First-principles data

At the HSE level, LiSn2I5 in C2 shows a lowest optical phonon frequency at Γ (imaginary shown as negative) of -42.82 cm⁻¹. At the GGA-PBEsol level, Al3 As1 Ga3 P5 in P3m1, no. 156 shows a lowest optical phonon frequency at Γ (imaginary shown as negative) of 44.04 cm⁻¹, an isotropic average of the lattice thermal conductivity tensor at 300 K of 37.88 W/m·K, a κL (⊥ c, 300 K) of 44.41 W/m·K and a κl,avg (300 K, no isotope scattering) of 38.58 W/m·K. According to GGA-PBEsol, Ba2 Bi1 O6 Sb1 in R-3, no. 148 (+2% biaxial strain in the (0001) plane, other dimensions held) has a lowest optical phonon frequency at Γ (imaginary shown as negative) of 50.68 cm⁻¹, a ⟨ε∞⟩ of 5.615, a n_avg (long-wavelength limit, mean over directions) of 2.369 and a refractive index difference ne − no of -0.076. According to HSE, orthorhombic lanthanum gallium oxide in Pnma, no. 62 (+3% shear strain between [001] and [010]) has a lowest optical phonon frequency at Γ (imaginary shown as negative) of 75.51 cm⁻¹.